Computed values

CeMo2P2 (I4/mmm); PBE; magnetization M: 0.0 μ_B/atom